Simulation summary

- wurtzite AlP (P63mc), at 2 GPa: GW (G0W0 from PBE) calculated lowest direct band-gap energy E_dir 3.373 eV [measured: AlP (zincblende, F-43m) at ambient pressure: smallest direct gap = 3.62 eV (300 K, excitonic gap, photoluminescence)]
- Pb3Ge2Te5 (R-3m), -1% biaxial strain in the (10-10) plane: PBEsol εzz (z normal to the (10-10) plane) 0.831 %